DFT results

Task: estimate the r²SCAN+D3(BJ) result for Ta substituting for Lu in Lu2Si2O7 in C2/m (1 in 6).
Answer: energy of substitution 5.82 eV

Task: estimate the DFT-HSE06 result for a S-on-O substitution (site 2 of 4) in ScCu$_{4}$In$_{3}$O$_{8}$ in P2/m, #10 (1 in every 16 substituted) (remark: doubtful: it includes the strain energy of another functional's geometry).
Answer: energy of substitution 2.87 eV

Q: What does PET-OMAD-S (machine-learned potential) give for an Au-on-Zn substitution (site 4 of 5) in 15R-ZnS in R3m, #160 (1 in every 15 substituted)?
A: The energy of substitution is 2.53 eV.

Task: estimate the DFT-PBEsol result for Au substituting for Pt in ThPt4Ge12 in Im-3 (1 in 8).
Answer: energy of substitution 0.98 eV

Q: What does DFT-r2SCAN give for an Al-on-Pt substitution (next to 6 Fe, 6 Mn, 1 Pd and 1 Pt) in Mn$_{3}$Fe$_{6}$Pt$_{2}$Pd in Pmm2, #25 (1 in every 4 substituted)?
A: The energy of substitution is 0.72 eV.

Q: What does r²SCAN+rVV10 give for an Y-on-Hf substitution in HfMn in Fd$\bar{3}$m, #227 (1 in every 12 substituted) (remark: doubtful: it includes the strain energy of another functional's geometry)?
A: The energy of substitution is -0.50 eV.

Task: estimate the MACE-MPA-0 (machine-learned potential) result for an In-on-Ag substitution in Ag$_{2}$Cu$_{3}$Al$_{8}$ in Cmmm, #65 (1 in every 4 substituted).
Answer: energy of substitution 0.98 eV

Q: What does PET-OMat-S (machine-learned potential) give for a Sr-on-Hf substitution (4-fold site) in Hf$_{3}$Ge$_{2}$ in P4/mbm, #127 (1 in every 18 substituted)?
A: The energy of substitution is 2.80 eV.

Q: What does DFT-PBEsol give for a Hf-on-Y substitution (14-fold site) in Y$_{6}$PtIn$_{2}$ in P$\bar{6}$2m, #189 (1 in every 18 substituted)?
A: The energy of substitution is 0.43 eV.

Task: estimate the DFT-r2SCAN result for a Cu-on-Sn substitution in ordered Pb$_{3}$SnS$_{3.5}$Se$_{0.5}$ in Pmmm, #47 (1 in every 4 substituted) (remark: doubtful: the cell's symmetry or starting geometry may have kept it from a lower structure).
Answer: energy of substitution 1.31 eV

Q: What does DFT-HSE06 give for Te substituting for In in wolframite-type InVO4 in P2/c (1 in 4) (remark: doubtful: it includes the strain energy of another functional's geometry)?
A: The energy of substitution is 1.88 eV.

Q: What does r²SCAN-L give for an Al-on-Cd substitution (site 4 of 5) in ordered Cd$_{0.875}$Hg$_{0.125}$S$_{0.875}$Se$_{0.125}$ in Cm, #8 (1 in every 14 substituted) (remark: doubtful: it includes the strain energy of another functional's geometry)?
A: The energy of substitution is -0.20 eV.